First-principles data

| crystal | case | functional | remark | result |
|---|---|---|---|---|
| α-cristobalite SiO2(101) surface with 4.9 single silanol groups/nm² | reaction O-SiH2(SiH3)* + H2O → O-SiH2(OH)* + SiH4 (co-reactant's ligand exchange; following O-H* + Si3H8 → O-SiH2(SiH3)* + SiH4; the grafted Si is bonded to one O of the surface), cell area 1.63 nm² | HSE06-D3(BJ)//r2SCAN+rVV10 with a CCSD(T) cluster correction | r2SCAN+rVV10 missed its lab check on barriers | activation barrier (from the adsorbed state) 1.73 eV; transition-state energy (relative to the separated reactants) 1.02 eV; reverse barrier (from the adsorbed products) 2.77 eV |
| H-terminated Ge(111) (one H per surface Ge atom) | etch step (*Ge)GeF3 → *GeF + GeF2(g) (GeF2 leaving), cell area 1.25 nm² | r2SCAN+rVV10 | this method missed its lab check on barriers | activation barrier 1.10 eV; overall barrier (largest rise from any state to a later one, desorption included) 1.21 eV |
| α-Al2O3(0001) hydroxylated to 15.3 bridging OH/nm² | reaction O-H* + O-Al(acac)2* → (O)2Al(acac)* + Hacac (later ligand exchange; following O-H* + Al(acac)3 → O-Al(acac)2* + Hacac; the grafted Al is bonded to one O and two OH of the surface), cell area 1.37 nm² | r2SCAN+rVV10 | this method missed its lab check on barriers | activation barrier 0.62 eV; reverse barrier (from the adsorbed products) 0.19 eV |
| Si(100)-(2×1):H, one H per surface dimer atom | reaction Si-H* + Sb(OEt)3 → Si-Sb(OEt)2* + EtOH (ligand exchange on a hydrogen-ended surface), 1.18 nm² supercell | RPBE//r2SCAN+rVV10 | not checked against measurements | activation barrier (from the adsorbed state) 0.89 eV; transition-state energy (relative to the separated reactants) 1.43 eV; reverse barrier (from the adsorbed products) 0.22 eV |
| β-Si3N4(0001) with 6.0 Si-H and 6.0 NH per nm² | etch step (*N)2(*NH)SiH + HF(g) → (*N)2(*NH)SiF + H2(g) (HF replacing H), 1.50 nm² cell | r2SCAN+rVV10 | this method missed its lab check on barriers | activation barrier (from the adsorbed state) 1.61 eV; transition-state energy (relative to the separated reactants) 1.09 eV; reverse barrier (from the adsorbed products) 2.77 eV |